First-principles data

Q: What does r2SCAN+D3(BJ) give for a neutral Pt interstitial in V2Pt3Se5Te5 in P1 (30-atom host supercell)?
A: The density of states N(E) averaged over approximately E_F ± 0.4 eV is 0.329 states/eV per atom, the spin polarisation near the Fermi level is 28.96 %, the total magnetic moment per cell is 5.93 μB and the highest spin moment of any atom is 1.632 μB.

Task: estimate the hybrid DFT (HSE06) result for a neutral Hf monovacancy (site 2 of 4) in VHf4TaC6 in P1 (36-atom host supercell).
Answer: density of states N(E) averaged over approximately E_F ± 0.4 eV 0.166 states/eV per atom

Q: What does MS-PBEl give for Sn3Si8C3 in Cm?
A: The density of states N(E) averaged over approximately E_F ± 0.4 eV is 0.179 states/eV per atom.

Task: estimate the OFR2 result for MgAu5Bi in P4/mmm.
Answer: density of states N(E) averaged over approximately E_F ± 0.4 eV 0.363 states/eV per atom

Q: What does HSE12s give for Ta5NbRh2 in P-4m2?
A: The density of states N(E) averaged over approximately E_F ± 0.4 eV is 0.494 states/eV per atom.

Task: estimate the DFT (PBEsol) result for vanadium-site Pb in NbVW2 in F-43m (1 out of 8).
Answer: density of states N(E) averaged over approximately E_F ± 0.4 eV 0.767 states/eV per atom

Task: estimate the DFT (PBEsol) result for Sr2Cu2ScAlN2 in Imma.
Answer: density of states N(E) averaged over approximately E_F ± 0.4 eV 0.261 states/eV per atom, ω_max(Γ) of the simulation cell 760.5 1/cm and formation energy referenced to the P4/nmm phases of SrCuAlN and SrCuScN 5.910 meV/atom

Task: estimate the DFT (r2SCAN) result for Sb substituting for Si in Mg2YSi2 in P2/m (1 in 12).
Answer: density of states N(E) averaged over approximately E_F ± 0.4 eV 0.323 states/eV per atom

Task: estimate the DFT (LDA) result for Se substituting for S (site 2 of 2) in Sc4CS3 in I4/mmm (1 in 12).
Answer: density of states N(E) averaged over approximately E_F ± 0.4 eV 0.362 states/eV per atom

Q: What does r2SCAN-L give for a neutral N interstitial in VB in Pnma (32-atom cell)?
A: The density of states N(E) averaged over approximately E_F ± 0.4 eV is 0.357 states/eV per atom.

Task: estimate the AM05 result for PdNiZn5 in P4/mmm.
Answer: density of states N(E) averaged over approximately E_F ± 0.4 eV 0.358 states/eV per atom

Task: estimate the rev-vdW-DF2 result for Hf3TiC2N2 in C2/m.
Answer: density of states N(E) averaged over approximately E_F ± 0.4 eV 0.266 states/eV per atom

Q: What does hybrid DFT (HSE06) give for MgAg3Ga3 in R-3m?
A: The density of states N(E) averaged over approximately E_F ± 0.4 eV is 0.273 states/eV per atom.

Task: estimate the r2SCAN+SOC result for In-site Zr in D019 Ti3In (Zr doping level: 25%).
Answer: density of states N(E) averaged over approximately E_F ± 0.4 eV 1.110 states/eV per atom

Task: estimate the rev-vdW-DF2 result for a neutral Ge vacancy (site 3 of 3) in Y2Pt3PdGe4 in P-4m2 (30-atom cell).
Answer: density of states N(E) averaged over approximately E_F ± 0.4 eV 0.493 states/eV per atom

Task: estimate the DFT (PBEsol) result for In-site Ga (6-fold site) in Ni2Ag2In5Bi in P3m1 (1 out of 15).
Answer: density of states N(E) averaged over approximately E_F ± 0.4 eV 0.424 states/eV per atom

Q: What does DFT (PBEsol) give for BaPtZn4 in Pmma?
A: The density of states N(E) averaged over approximately E_F ± 0.4 eV is 0.457 states/eV per atom.

Q: What does AM05 give for Cd substituting for Zn in Sc2RuZn4 in P4/nmm (1 in 16)?
A: The density of states N(E) averaged over approximately E_F ± 0.4 eV is 0.298 states/eV per atom.

Task: estimate the hybrid DFT (HSE06) result for TiMo2Si5Ge in C2.
Answer: density of states N(E) averaged over approximately E_F ± 0.4 eV 0.232 states/eV per atom and formation energy referenced to the C222 phases of TiMo2Ge6 and TiMo2Si6 14.80 meV/atom

Q: What does hybrid DFT (HSE06) give for Bi substituting for Sb in Pd5Cu2Sb in Fmmm (1 in 4)?
A: The density of states N(E) averaged over approximately E_F ± 0.4 eV is 0.304 states/eV per atom.

Q: What does DFT (PBEsol) give for Ti2Al in I4/mmm?
A: The density of states N(E) averaged over approximately E_F ± 0.4 eV is 0.911 states/eV per atom.

Task: estimate the DFT (PBEsol) result for a neutral Ti monovacancy (15-fold site) in Ti6V7 in R-3m (52-atom host supercell).
Answer: density of states N(E) averaged over approximately E_F ± 0.4 eV 1.720 states/eV per atom

Q: What does DFT (r2SCAN) give for Mn2Co4AlSi in C2/m?
A: The density of states N(E) averaged over approximately E_F ± 0.4 eV is 0.415 states/eV per atom, the spin polarisation near the Fermi level is 63.17 % and the highest spin moment of any atom is 3.007 μB.

Q: What does hybrid DFT (HSE06) give for P substituting for Sb (8-fold site) in CaZn2Sb2 in Amm2 (1 in 12)?
A: The density of states N(E) averaged over approximately E_F ± 0.4 eV is 0.055 states/eV per atom.